Computed values

Task: estimate the PBE0 result for Ti replacing Ta in K4Ta3BiO12 [Im-3m] (1 of 6 replaced) (remark: doubtful).
Answer: net magnetic moment of the simulation cell (spin only) 0.500 Bohr magnetons and largest local spin magnetic moment μ_spin 0.078 Bohr magnetons

Task: estimate the r2SCAN+SOC result for NbW4Mo(010) surface [Cmm2] (d_slab = 13.4 Å) (remark: doubtful: it includes the strain energy of another functional's geometry).
Answer: surface energy 3.24 J/m^2

Task: estimate the DFT-r2SCAN result for HfAg4Zn5 [P4/mmm].
Answer: a 3.095 Å, unit cell dimension c 16.64 Å, density 9.760 g/cm3, average nearest-neighbor distance 2.734 Å and minimum atomic pair distance r_min 2.717 Å

Task: estimate the DFT-HSE06 result for Os substituting for Ru in Ta2RuNiSn2 [I-42d] (1 in 4).
Answer: computed largest E_g near the Fermi energy 0.638 eV and computed energy of the lowest unoccupied state relative to the highest occupied state 0.638 eV

Q: What does DFT-PBEsol give for the (11-20) surface of ScPt4Al3 [R-3m] (6.4 Å film)?
A: The E_vac − E_F is 4.54 eV.

Q: What does MACE-MPA-0 (machine-learned potential) give for the (11-20) surface of ScIn2AlN4 [R3m] (6.3 Å film)?
A: The surface energy is 1.36 J/m^2.

Task: estimate the DFT-HSE06 result for CdGa2HfO6 [P-3m1].
Answer: formation enthalpy -2.16 eV/atom

Task: estimate the BEEF-vdW result for a neutral Rh-on-Ru antisite defect (site 2 of 4) in TaRu2RhAl2 [P4mm] (48-atom cell, μ_i = μ_i(pure element)) (remark: doubtful: it includes the strain energy of another functional's geometry).
Answer: defect formation enthalpy ΔH_f -0.29 eV